| formula | system | functional | remark | added-O to nearest-Zr distance (relaxed) [Å] | distance from the added O to the nearest O (after relaxation) [Å] | added-O to nearest-Hf distance (relaxed) [Å] |
|---|---|---|---|---|---|---|
| short-circuited TiN(111)/Hf0.5Zr0.5O2(001)/TiN(111) capacitor with a polar Pca2_1 film and Ti-terminated electrodes | 8 cation planes thick, ordered alloy, rock-salt TiN strained to fit the film, abrupt single-domain model, polarization counted from cubic fluorite, polarized from bottom to top, with one added O atom between cation planes 2 and 3 from the bottom, one per 79 Å², neutral cell | r2SCAN+rVV10 | not checked against measurements; the film became distorted at an interface | 2.06 | 2.26 | 2.11 |